First-principles data

## Sc5SeS5 (C2/m)
r2SCAN results
formation energy: -2.12 eV/atom

## TbPdGe(201) (Pnma)
r2SCAN results
work function: 3.54 eV